First-principles data

crystal, symmetry, system, method, remark, result
"hydroxylated monoclinic ZrO2(-111), with 4.5 bridging OH per nm²", -, "band of the O-H stretch of weakly hydrogen-bonded OH bonded to two Zr (one mode per cell) at the reacting site after the step O-H* + MoO2Cl2 → O-MoO2Cl* + HCl, 1.3 nm² cell", rev-vdW-DF2, such values missed their lab check in r2SCAN+rVV10; the product may have lower forms, harmonic frequency 3547 cm⁻¹
beta-Si3N4, P63/m, "O on N's site, on the N site with 3 Si neighbours at a mean 1.73 Å, net spin 0 μB at charge +1 and 1 μB at charge 0", HISS, one charge is never the lowest (negative U); from an extrapolated curve; such values missed their lab check, "Franck–Condon energy EFC in final charge state 0, from the ground-state geometry of initial charge state +1 3.10 eV"